Mg3CdTe4 (P-43m), Zr on Cd's site, an ordered alloy, in the growth that favours it most, with chemical potentials relative to the elements of -1.17 eV for Zr and 0 eV for Cd by r2SCAN+rVV10 with HSE06 band edges (remark: not checked against measurements) -> E_form at the VBM (q = +2) -0.81 eV, E_form at the VBM (q = +1) 0.30 eV, E_form at the VBM (q = 0) 2.25 eV, E_form at the VBM (q = -1) 5.55 eV, E_form at the VBM (q = -2) 8.61 eV, formation energy (EF = Eg/2) 1.68 eV
Aurivillius-phase strontium bismuth tantalate (Cmc2_1, no. 36), substitutional boron on the oxygen site, Wyckoff 8b site with 1 Ta neighbours, mean distance 1.89 Å, under the most favourable growth conditions, Δμ_B = -3.26 eV and Δμ_O = -2.25 eV relative to the elemental phases by r2SCAN with HSE06 band edges (remark: not checked against measurements) -> E_form at the VBM (q = 0) 7.64 eV, E_form at the VBM (q = -1) 10.99 eV, E_form at the VBM (q = -2) 14.99 eV
triclinic Ge4Se3S (P-1, no. 2), interstitial silicon atom, ordered alloy, at the chemical-potential limit that minimizes the defect formation energy, μ_Si = -1.06 eV referenced to the element by r2SCAN+rVV10 with HSE06 band edges (remark: a lower state may be missing; not converged with the cell's size; not checked against measurements) -> E_form at the VBM (q = +3) 2.12 eV
alpha-quartz germanium dioxide, substitutional scandium on the germanium site, each chemical potential set to the energy per atom of the pure element by HSE06 hybrid DFT (remark: not converged with the cell's size; a hybrid suits this metal reservoir poorly; not checked against measurements) -> E_form at the VBM (q = +3) -5.90 eV
cubic dysprosium oxide, substitutional rhodium on the dysprosium site, site 8a, first shell 6 × O at 2.28 Å on average, in the dopant's best-case growth limit, with Rh at 0 eV and Dy at -6.89 eV versus their elemental reference phases by r2SCAN with HSE06 band edges (remark: a lower state may be missing; the defect may not keep this charge in a larger cell; an unsure finite-size correction; the guest's 4f shell is frozen; not checked against measurements) -> E_form at the VBM (q = +4) -1.89 eV
triclinic Ge4SeS3 (P-1, no. 2), substitutional nitrogen on the sulfur site, ordered alloy, site 2i (3 × Ge, avg. 2.44 Å), optimal growth for this defect, Δμ(N) = -1.03 eV, Δμ(S) = -0.6 eV vs. pure elements by r2SCAN+rVV10 with HSE06 band edges (remark: not checked against measurements) -> E_form at the VBM (q = 0) 2.45 eV, E_form at the VBM (q = -1) 2.67 eV, formation energy (EF = Eg/2) 1.86 eV
3R-molybdenum disulfide (R3m, no. 160), interstitial carbon atom, under the most favourable growth conditions for the dopant, Δμ_C = 0 eV relative to the elemental phase by r2SCAN+rVV10 with HSE06 band edges (remark: a lower state may be missing; not checked against measurements) -> E_form at the VBM (q = -1) 4.46 eV, E_form at the VBM (q = -2) 5.52 eV
tetragonal AlGaSb2 (P-4m2, no. 115), interstitial nickel atom, ordered alloy, at the chemical-potential limit that minimizes the defect formation energy, μ_Ni = -0.86 eV referenced to the element by r2SCAN+rVV10 with HSE06 band edges (remark: a lower state may be missing; not checked against measurements) -> E_form at the VBM (q = +2) 2.38 eV, E_form at the VBM (q = +1) 2.00 eV, E_form at the VBM (q = 0) 2.15 eV, E_form at the VBM (q = -1) 3.69 eV, E_form at the VBM (q = -2) 4.82 eV, formation energy (EF = Eg/2) 2.15 eV
InAlP2 (P-4m2), Ir on In's site, with the pure elements as reservoirs by HSE06 hybrid DFT (remark: a hybrid suits this metal reservoir poorly; not checked against measurements) -> E_form at the VBM (q = -2) 5.11 eV
B-Nb2O5 (C2/c), Cu on Nb's site, in the growth that favours it most, with chemical potentials relative to the elements of -0.47 eV for Cu and -7.36 eV for Nb by r2SCAN with HSE06 band edges (remark: not checked against measurements) -> E_form at the VBM (q = -3) 9.50 eV, E_form at the VBM (q = -4) 13.05 eV, formation energy (EF = Eg/2) 3.19 eV
MgZnO2 (Pmc21), Rh on Mg's site, an ordered alloy, in the growth that favours it most, with chemical potentials relative to the elements of 0 eV for Rh and -4.36 eV for Mg by r2SCAN with HSE06 band edges (remark: the host itself is unstable; the chemical potentials are unsure; an unsure finite-size correction; not checked against measurements) -> E_form at the VBM (q = +3) -1.66 eV
HZO (P-1, no. 2), substitutional rhodium on the zirconium site, chemically ordered alloy, growth conditions giving the lowest formation energy, Δμ(Rh) = -0.32 eV, Δμ(Zr) = -8.68 eV with respect to elemental Rh and Zr by r2SCAN with HSE06 band edges (remark: not checked against measurements) -> E_form at the VBM (q = +2) -0.06 eV, E_form at the VBM (q = +1) 0.53 eV, E_form at the VBM (q = 0) 1.77 eV, E_form at the VBM (q = -1) 3.75 eV, E_form at the VBM (q = -2) 7.90 eV, E_form at the VBM (q = -3) 11.88 eV
trigonal Te (P3121), interstitial Pt, in the growth that favours it most, with chemical potentials relative to the elements of -1.28 eV for Pt by r2SCAN+rVV10 with HSE06 band edges (remark: an unsure finite-size correction; a lower state may be missing; not checked against measurements) -> E_form at the VBM (q = 0) 1.85 eV, formation energy (EF = Eg/2) 1.85 eV
2H-MoSe2 (P63/mmc), K on Mo's site, in the growth that favours it most, with chemical potentials relative to the elements of -2.33 eV for K and -2.17 eV for Mo by r2SCAN+rVV10 with HSE06 band edges (remark: not checked against measurements) -> E_form at the VBM (q = 0) 6.60 eV, E_form at the VBM (q = -1) 6.95 eV, E_form at the VBM (q = -2) 7.81 eV, formation energy (EF = Eg/2) 6.25 eV
Si2CN4 (Aea2), interstitial Ru, in the growth that favours it most, with chemical potentials relative to the elements of 0 eV for Ru by r2SCAN with HSE06 band edges (remark: a lower state may be missing; not checked against measurements) -> E_form at the VBM (q = +1) 1.26 eV, E_form at the VBM (q = 0) 3.63 eV, E_form at the VBM (q = -1) 7.53 eV, E_form at the VBM (q = -2) 11.17 eV, formation energy (EF = Eg/2) 3.63 eV
MgAl2O4 spinel (Fd-3m), Nb on Mg's site, in the growth that favours it most, with chemical potentials relative to the elements of -0.27 eV for Nb and -2.07 eV for Mg by r2SCAN with HSE06 band edges (remark: the defect may not keep this charge in a larger cell; not checked against measurements) -> E_form at the VBM (q = -3) 26.78 eV